Computed values

| crystal | space group | case | method | result |
|---|---|---|---|---|
| Pt9AgSn2 | P4/mmm | 119Sn Mössbauer spectrum | r²SCAN | isomer shift against CaSnO3 or SnO2 (Sn) 1.36 mm/s; quadrupole splitting (Sn) 0.07 mm/s; field gradient Vzz (Sn) -0.82 ×10²¹ V/m²; field gradient's asymmetry (Sn) 0.00 |
| BaIrInSn | R3m | 119Sn Mössbauer parameters | r²SCAN | isomer shift against CaSnO3 or SnO2 (Sn) 1.84 mm/s; quadrupole splitting (Sn) -1.27 mm/s; field gradient Vzz (Sn) 15.3 ×10²¹ V/m²; field gradient's asymmetry (Sn) 0.00 |
| AgSn2Bi | P4/mmm | 119Sn Mössbauer spectrum | r²SCAN+rVV10 | isomer shift against CaSnO3 or SnO2 (Sn) 2.85 mm/s; quadrupole splitting (Sn) -0.08 mm/s; field gradient Vzz (Sn) 1.01 ×10²¹ V/m²; field gradient's asymmetry (Sn) 0.00 |
| PtSnSb | P21/c | 119Sn Mössbauer spectrum | r²SCAN | isomer shift against CaSnO3 or SnO2 (Sn) 2.08 mm/s; quadrupole splitting (Sn) 1.12 mm/s; field gradient Vzz (Sn) -13.5 ×10²¹ V/m²; field gradient's asymmetry (Sn) 0.12 |
| Pt6CuSn | Fm-3m | 119Sn Mössbauer parameters | r²SCAN | isomer shift against CaSnO3 or SnO2 (Sn) 1.44 mm/s; quadrupole splitting (Sn) 0.00 mm/s |
| La8CuSn2 | C2/m | 119Sn Mössbauer parameters | r²SCAN | isomer shift against CaSnO3 or SnO2 (Sn) 1.84 mm/s; quadrupole splitting (Sn) -0.51 mm/s; field gradient Vzz (Sn) 5.60 ×10²¹ V/m²; field gradient's asymmetry (Sn) 0.79 |
| TiCu4Sn | F-43m | 119Sn Mössbauer spectrum | r²SCAN | isomer shift against CaSnO3 or SnO2 (Sn) 1.36 mm/s; quadrupole splitting (Sn) 0.00 mm/s |
| Sr5Sn2As6 | Pbam | 119Sn Mössbauer parameters | r²SCAN+rVV10 | isomer shift against CaSnO3 or SnO2 (Sn) 1.70 mm/s; quadrupole splitting (Sn) 0.43 mm/s; field gradient Vzz (Sn) -4.90 ×10²¹ V/m²; field gradient's asymmetry (Sn) 0.55 |
| La2Pt4Al3Sn | P-4m2 | 119Sn Mössbauer parameters | r²SCAN | isomer shift against CaSnO3 or SnO2 (Sn) 1.53 mm/s; quadrupole splitting (Sn) 0.44 mm/s; field gradient Vzz (Sn) -5.35 ×10²¹ V/m²; field gradient's asymmetry (Sn) 0.00 |
| BaAu2GaSn | I-4m2 | 119Sn Mössbauer parameters | r²SCAN | isomer shift against CaSnO3 or SnO2 (Sn) 2.05 mm/s; quadrupole splitting (Sn) 0.87 mm/s; field gradient Vzz (Sn) -10.5 ×10²¹ V/m²; field gradient's asymmetry (Sn) 0.00 |
| TiMnSn | P63/mmc | 119Sn Mössbauer spectrum | r²SCAN | isomer shift against CaSnO3 or SnO2 (Sn) 1.58 mm/s; quadrupole splitting (Sn) -0.90 mm/s; field gradient Vzz (Sn) 10.8 ×10²¹ V/m²; field gradient's asymmetry (Sn) 0.00 |
| Au14SnSb | Amm2 | 119Sn Mössbauer spectrum | r²SCAN | isomer shift against CaSnO3 or SnO2 (Sn) 2.30 mm/s; quadrupole splitting (Sn) -0.60 mm/s; field gradient Vzz (Sn) 7.10 ×10²¹ V/m²; field gradient's asymmetry (Sn) 0.33 |
| NaSnP | P63mc | 119Sn Mössbauer parameters | r²SCAN+rVV10 | isomer shift against CaSnO3 or SnO2 (Sn) 2.25 mm/s; quadrupole splitting (Sn) 1.44 mm/s; field gradient Vzz (Sn) -17.3 ×10²¹ V/m²; field gradient's asymmetry (Sn) 0.00 |
| YMgGaSn | Pmmm | 119Sn Mössbauer parameters | r²SCAN | isomer shift against CaSnO3 or SnO2 (Sn) 2.00 mm/s; quadrupole splitting (Sn) -1.39 mm/s; field gradient Vzz (Sn) 15.3 ×10²¹ V/m²; field gradient's asymmetry (Sn) 0.78 |
| SnTaS3 | Pnma | 119Sn Mössbauer parameters | r²SCAN+rVV10 | isomer shift against CaSnO3 or SnO2 (Sn) 3.30 mm/s; quadrupole splitting (Sn) 1.16 mm/s; field gradient Vzz (Sn) -12.7 ×10²¹ V/m²; field gradient's asymmetry (Sn) 0.83 |
| La4Rh2Sn | Cc | 119Sn Mössbauer parameters | r²SCAN | isomer shift against CaSnO3 or SnO2 (Sn) 1.89 mm/s; quadrupole splitting (Sn) 0.85 mm/s; field gradient Vzz (Sn) -9.62 ×10²¹ V/m²; field gradient's asymmetry (Sn) 0.65 |
| NbV2Sn | P4/mmm | 119Sn Mössbauer parameters | r²SCAN | isomer shift against CaSnO3 or SnO2 (Sn) 1.63 mm/s; quadrupole splitting (Sn) 1.01 mm/s; field gradient Vzz (Sn) -12.2 ×10²¹ V/m²; field gradient's asymmetry (Sn) 0.00 |
| Ca2SnVO6 | P21/c | 119Sn Mössbauer parameters | r²SCAN | isomer shift against CaSnO3 or SnO2 (Sn) 0.12 mm/s; quadrupole splitting (Sn) -0.69 mm/s; field gradient Vzz (Sn) 8.16 ×10²¹ V/m²; field gradient's asymmetry (Sn) 0.33 |
| Mg2CuAu4Sn | R-3m | 119Sn Mössbauer spectrum | r²SCAN | isomer shift against CaSnO3 or SnO2 (Sn) 2.07 mm/s; quadrupole splitting (Sn) -0.41 mm/s; field gradient Vzz (Sn) 4.91 ×10²¹ V/m²; field gradient's asymmetry (Sn) 0.00 |
| SnGeTe2 | R-3m | 119Sn Mössbauer parameters | r²SCAN+rVV10 | isomer shift against CaSnO3 or SnO2 (Sn) 3.44 mm/s; quadrupole splitting (Sn) 0.03 mm/s; field gradient Vzz (Sn) -0.33 ×10²¹ V/m²; field gradient's asymmetry (Sn) 0.00 |
| Sc4Ru2PdSn | R-3m | 119Sn Mössbauer parameters | r²SCAN | isomer shift against CaSnO3 or SnO2 (Sn) 1.74 mm/s; quadrupole splitting (Sn) -0.01 mm/s; field gradient Vzz (Sn) 0.121 ×10²¹ V/m²; field gradient's asymmetry (Sn) 0.00 |
| Mg4GaSn2 | I4/mmm | 119Sn Mössbauer spectrum | r²SCAN | isomer shift against CaSnO3 or SnO2 (Sn) 2.18 mm/s; quadrupole splitting (Sn) 1.22 mm/s; field gradient Vzz (Sn) -14.6 ×10²¹ V/m²; field gradient's asymmetry (Sn) 0.14 |
| antiperovskite Fe3SnN | Pm-3m | 119Sn Mössbauer parameters | r²SCAN | isomer shift against CaSnO3 or SnO2 (Sn) 1.74 mm/s; quadrupole splitting (Sn) 0.00 mm/s |
| SnSeS | P63mc | 119Sn Mössbauer parameters | r²SCAN+rVV10 | isomer shift against CaSnO3 or SnO2 (Sn) 1.23 mm/s; quadrupole splitting (Sn) -0.06 mm/s; field gradient Vzz (Sn) 0.68 ×10²¹ V/m²; field gradient's asymmetry (Sn) 0.00 |